First-principles data

In4AlSb3P2 (Cm), +1% biaxial strain in the (001) plane, other dimensions held by DFT-PBEsol → lowest ω_opt(Γ) (< 0 if imaginary) 38.57 cm^-1
monoclinic BaMgB2O5 (C2) by DFT-r2SCAN → lowest ω_opt(Γ) (< 0 if imaginary) 112.5 cm^-1, average high-frequency dielectric constant 2.711, directionally averaged long-wavelength refractive index 1.647
orthorhombic La2Zn3Ge (Pmm2) by DFT-PBEsol → lowest ω_opt(Γ) (< 0 if imaginary) 78.47 cm^-1
HfPtSSe3 (P3m1) by r2SCAN+D3(BJ) → lowest ω_opt(Γ) (< 0 if imaginary) 22.73 cm^-1
beta1-Ni3Si, uniaxial strain ∥ [110]: +1% by GFN1-xTB (tight binding) → lowest ω_opt(Γ) (< 0 if imaginary) -60.92 cm^-1
tetragonal Cu2AuIn (P4/mmm) by DFT-PBEsol → lowest ω_opt(Γ) (< 0 if imaginary) 60.02 cm^-1
orthorhombic HfWPt4 (Pmmm) by DFT-r2SCAN → lowest ω_opt(Γ) (< 0 if imaginary) 73.85 cm^-1
tetragonal CaRhCoP2 (I-4m2), +4.5% shear deformation between [110] and [001] by DFT-PBEsol → lowest ω_opt(Γ) (< 0 if imaginary) 138.7 cm^-1
MgRh2Al (P4/mmm) by BEEF-vdW → lowest ω_opt(Γ) (< 0 if imaginary) 128.0 cm^-1
orthorhombic BaCu2P4 (Fddd) by DFT-HSE06 → lowest ω_opt(Γ) (< 0 if imaginary) 24.79 cm^-1
orthorhombic ordered In1.5Al0.5P (Ibam), in the Na3AlP2 lattice by PET-OMAD-S (machine-learned potential) → lowest ω_opt(Γ) (< 0 if imaginary) -45.48 cm^-1
Mg2In3GaO8 (R-3m) by DFT-PBEsol → lowest ω_opt(Γ) (< 0 if imaginary) 84.49 cm^-1, average high-frequency dielectric constant 4.010, directionally averaged long-wavelength refractive index 2.002, linear birefringence (e-ray index minus o-ray index) 0.003